Calculations on the (101) surface plane of aluminum bismuth antimonide Al2BiSb (I-42d, no. 122) (top layer a half layer of Al, then Bi, from the bulk band edges) with HSE06 yield an IP of 4.96 eV.
Calculations on the (11-20) surface plane of nickel tin oxide NiSnO3 (R3c, no. 161) (top layer O, then 2 O, from the bulk band edges) with r2SCAN+U yield an IP of 7.62 eV.
With r2SCAN+U, we obtain for the (010) surface plane of zirconium vanadium oxide ZrVO4 (C2/m, no. 12) (top layer ZrVO4, then ZrVO4, from the bulk band edges) an IP of 5.52 eV.
Calculations on the (010) surface of BaRh2Si9 (C2/c) (ending in half a plane of Si over Ba, from the bulk band edges) with r2SCAN yield an IP of 4.75 eV.
Calculations on the (010) surface of Ca2GeS4 (Pnma) (ending in half a plane of Ca over S, from the bulk band edges) with r2SCAN+rVV10 yield an IP of 5.49 eV.
With r2SCAN, we obtain for the (001) surface plane of alpha-KHoW2O8 (top layer O, then O and O, from the bulk band edges) (remark: 4f levels left out) an IP of 7.83 eV.
Calculations on the (10-11) surface plane of K4Ru(NO2)6 (R-3, no. 148) (top layer O, then KO, from the bulk band edges) with r2SCAN yield an IP of 5.73 eV.
With HSE06, we obtain for the (010) surface plane of strontium gallium oxide SrGa2O4 (P2_1/c, no. 14) (top layer O, then 2 O, from the bulk band edges) an IP of 8.00 eV.
With r2SCAN+U, we obtain for the (110) surface of LaNiB3O7 (Cmme) (ending in half a plane of BO over O, from the bulk band edges) an IP of 7.40 eV.
With HSE06, we obtain for the (100) surface of Ru2SeS3 (P21) (ending in SeS over 2 Ru, from the bulk band edges) an IP of 5.79 eV.
With HSE06, we obtain for the (11-1) surface plane of Ag2HgSnTe3S (Cm, no. 8) (top layer Te, then Sn, from the bulk band edges) an IP of 5.40 eV.
Calculations on the (010) surface of Ba2BiInSe5 (Cmc21) (ending in Se over Se, from the bulk band edges) with HSE06 yield an IP of 6.12 eV.
Calculations on the (100) surface plane of C5H10CuO6 (P2_1, no. 4) (top layer H (out of CuH2), then O (out of CO), H (out of HO), O (out of HO), HO, C (out of CO), O, H, CuH (out of CuH2) and H, from the bulk band edges) with HSE06 yield an IP of 7.11 eV.
Calculations on the (100) surface of AgGaGeSe4 (I-4) (ending in half a plane of Se over half a plane of Se and AgGaGe, from the bulk band edges) with r2SCAN+rVV10 yield an IP of 6.42 eV.
Calculations on the (010) surface of Cu2CdSiSe4 (Pmn21) (ending in 2 Se over 2 Cu, from the bulk band edges) with HSE06 yield an IP of 5.57 eV.
With r2SCAN, we obtain for the (001) surface plane of vanadium oxide V2O5 (C2/m, no. 12) (top layer O, then V, from the bulk band edges) an IP of 8.86 eV.
Calculations on the (010) surface plane of C14H16N2O8Zn (P-1, no. 2) (top layer a half layer of H, then O, from the bulk band edges) with HSE06 yield an IP of 6.17 eV.
With HSE06, we obtain for the (010) surface plane of Ba2Cu(OH)6 (P2_1/c, no. 14) (top layer H, then a half layer of O4H2 and BaH, from the bulk band edges) an IP of 5.88 eV.
Calculations on the (110) surface plane of wurtzite-derived Zn3MoN4 (top layer Zn, then N and Zn, from the bulk band edges) with HSE06 yield an IP of 6.02 eV.
With r2SCAN, we obtain for the (01-12) surface plane of magnesium cadmium oxide MgCdO2 (R-3m, no. 166) (top layer O, then MgCd, from the bulk band edges) an IP of 7.77 eV.
Calculations on the (101) surface plane of potassium magnesium chloride K2MgCl4 (I4/mmm, no. 139) (top layer a half layer of Cl, then K, from the bulk band edges) with r2SCAN+rVV10 yield an IP of 6.90 eV.
With r2SCAN, we obtain for the (110) surface plane of magnesium mercury zinc sulfide MgHgZn2S4 (I-42m, no. 121) (top layer MgHgS2, then Zn2S2, from the bulk band edges) an IP of 6.19 eV.
Calculations on the (10-14) surface plane of CdZnSeS (R3m, no. 160) (top layer Zn, then Se, from the bulk band edges) with HSE06 yield an IP of 6.42 eV.
With HSE06, we obtain for the (10-1) surface plane of niobium selenide Nb2Se9 (P-1, no. 2) (top layer Se, then Se and Se, from the bulk band edges) an IP of 5.21 eV.
Calculations on the (211) surface plane of Mg4P6ON12 (I-43m, no. 217) (top layer a half layer of N, then N, from the bulk band edges) with HSE06 yield an IP of 7.17 eV.
Calculations on the (010) surface of Cs3NaPb4 (Cmcm) (ending in Cs over 2 Pb, from the bulk band edges) with HSE06 yield an IP of 2.22 eV.
Calculations on the (011) surface of UTe4Br5 (P-1) (ending in Br over U, from the bulk band edges) with r2SCAN+rVV10 yield an IP of 6.14 eV.
Calculations on the (010) surface of Ca2MgMoO6 (P21/c) (ending in O over O, from the bulk band edges) with HSE06 yield an IP of 7.96 eV.
With HSE06, we obtain for the (010) surface plane of beta-Ca2SiO4 (top layer a half layer of Ca2O2, then CaO2, Si, 2 O, Si, CaO2 and Ca2O2, from the bulk band edges) an IP of 5.78 eV.
Calculations on the (100) surface plane of half-Heusler HfIrSb (F-43m, no. 216) (top layer a half layer of Ir, then HfSb, from the bulk band edges) with r2SCAN yield an IP of 4.52 eV.
With r2SCAN, we obtain for the (110) surface plane of lanthanum bismuth oxide La3BiO7 (Cmcm, no. 63) (top layer a half layer of O, then 3 O, from the bulk band edges) an IP of 5.82 eV.
Calculations on the (11-2) surface plane of yttrium niobium oxide Y5Nb2O12 (C2/m, no. 12) (top layer O, then NbO4, O and 2 Y, from the bulk band edges) with r2SCAN yield an IP of 3.73 eV.